At the PBEsol level, polar orthorhombic (Pca21) Hf0.5Zr0.5O2 with Sn on 6.25% of the cation sites ((001) film at 0% biaxial strain, one quasi-random Hf15Zr15Sn2O64 cell, uniform polarization reversal with oxygen crossing the cation planes, through Pbcm) (remark: not checked against measurements) shows a switching barrier of 153.4 meV per formula unit, an energy of the reversed state relative to the start, with the dopants left in place of 0.5 meV per formula unit and a spontaneous polarization (half the charge switched along c) of 68.6 μC/cm².
At the r²SCAN+rVV10 level, wurtzite AlN with Ca on 8.33% of the cation sites and Zr on 8.33% of the cation sites ((0001) film at +3% biaxial strain, one quasi-random Al40Ca4Zr4N48 cell, lowest unconstrained path found for polarization reversal in 48 formula units) (remark: not checked against measurements) shows a switching barrier of 59.2 meV per formula unit.
According to r²SCAN, polar orthorhombic (Pca21) ZrO2 with La on 6.25% of the cation sites and Nb on 6.25% of the cation sites ((001) film at -2% biaxial strain, one quasi-random Zr28La2Nb2O64 cell, uniform polarization reversal with oxygen crossing the cation planes, through Pbcm) (remark: not checked against measurements) has a switching barrier of 109.6 meV per formula unit, an energy of the reversed state relative to the start, with the dopants left in place of 1.3 meV per formula unit and a spontaneous polarization (half the charge switched along c) of 66.9 μC/cm².
At the PBEsol level, polar orthorhombic (Pca21) ZrO2 with Lu on 6.25% of the cation sites and compensating vacancies on 1.56% of the O sites ((111) film at -2% biaxial strain, one quasi-random Zr30Lu2O63 cell, uniform polarization reversal with the polar and spacer layers swapping roles) (remark: not checked against measurements) shows a switching barrier of 33.0 meV per formula unit, an energy of the reversed state relative to the start, with the dopants left in place of 18.1 meV per formula unit and a spontaneous polarization (half the charge switched along c) of 53.7 μC/cm².
At the HSE06 on r²SCAN+rVV10 geometries level, wurtzite Al0.67Sc0.33N with Si on 4.17% of the cation sites and C on 4.17% of the anion sites (stress-free, one quasi-random Al30Sc16Si2C2N46 cell, lowest unconstrained path found for polarization reversal in 48 formula units) (remark: not checked against measurements) shows a switching barrier of 63.1 meV per formula unit.
According to HSE06 on r²SCAN+rVV10 geometries, polar orthorhombic Hf0.5Zr0.5O2 (Pca2₁) with N on 3.12% of anion sites, charge-compensated by vacancies on 1.56% of O sites ((111) film at -2% biaxial strain, one quasi-random Hf16Zr16O61N2 cell, uniform polarization reversal with oxygen crossing the cation planes, through Pbcm) (remark: not checked against measurements) has a switching barrier of 181.2 meV per formula unit.
At the PBEsol level, polar orthorhombic (Pca21) ZrO2 with La on 6.25% of the cation sites and Cl on 3.12% of the anion sites (stress-free, one quasi-random Zr30La2O62Cl2 cell, uniform polarization reversal through the tetragonal structure) (remark: not checked against measurements) shows a switching barrier of 66.7 meV per formula unit, an energy of the reversed state relative to the start, with the dopants left in place of 27.5 meV per formula unit and a spontaneous polarization (half the charge switched along c) of 51.2 μC/cm².
According to LDA, w-Al0.75Sc0.25N with 6.25% Zr and 2.08% compensating vacancies on the cation sublattice ((0001) film at 0% biaxial strain, one quasi-random Al32Sc12Zr3N48 cell, uniform polarization reversal through the layered hexagonal structure) (remark: not checked against measurements) has a switching barrier of 156.8 meV per formula unit, an energy of the reversed state relative to the start, with the dopants left in place of 9.6 meV per formula unit and a spontaneous polarization (half the charge switched along c) of 99.4 μC/cm².
At the LDA level, polar orthorhombic (Pca21) HfO2 with Ba on 3.12% of the cation sites and Nb on 6.25% of the cation sites (stress-free, one quasi-random Hf29Nb2BaO64 cell, uniform polarization reversal through the tetragonal structure) (remark: not checked against measurements) shows a switching barrier of 62.8 meV per formula unit, an energy of the reversed state relative to the start, with the dopants left in place of -7.1 meV per formula unit and a spontaneous polarization (half the charge switched along c) of 57.0 μC/cm².
According to PBEsol, w-ZnO with 8.33% La and 4.17% compensating vacancies on the cation sublattice (stress-free, one quasi-random Zn42La4O48 cell, lowest unconstrained path found for polarization reversal in 48 formula units) (remark: not checked against measurements) has a switching barrier of 54.1 meV per formula unit.
According to r²SCAN+rVV10, Mg/Ti co-substituted wurtzite AlN with cation-site fractions of 16.7% Mg and 16.7% Ti ((0001) film at -2% biaxial strain, one quasi-random Al32Mg8Ti8N48 cell, uniform polarization reversal through the layered hexagonal structure) (remark: not checked against measurements) has a switching barrier of 409.6 meV per formula unit, an energy of the reversed state relative to the start, with the dopants left in place of -1.0 meV per formula unit and a spontaneous polarization (half the charge switched along c) of 135.1 μC/cm².
At the LDA level, wurtzite ZnO with Be on 8.33% of the cation sites ((0001) film at +3% biaxial strain, one quasi-random Zn44Be4O48 cell, lowest unconstrained path found for polarization reversal in 48 formula units) (remark: not checked against measurements) shows a switching barrier of 50.2 meV per formula unit.